Simulation summary

Compound, Space group, Case, Method, Result
NbCaO3, "Pnma, no. 62", -, HSE06 hybrid DFT, net magnetization 0.00 μB per atom
Te5S, "C2, no. 5", "temperature: 900, bands: hse06, carriers: electrons, doping: 19", phonons at Γ and the response to a field (r2SCAN+rVV10), static permittivity entered in the AMSET transport calculation 30.1; effective POP energy 14 meV